## a-InGaZnO4 (cooling rate 3 K/ps), Zn atom (bonded to 4 O; to 5 O without the defect; 3.50 Å from the defect) at an O vacancy holding two H (charge 0; as two H on metals; the missing O was bonded to 1 In, 1 Ga and 1 Zn; nearest metals Zn at 2.1 Å, In at 2.1 Å, Zn at 2.7 Å, Ga at 3.0 Å and Ga at 3.1 Å)
r2SCAN results
remark: such values missed their lab check; a learned potential made the glass
⁶⁷Zn quadrupolar coupling constant C_Q: 13.1 MHz
asymmetry parameter η of the electric field gradient tensor: 0.22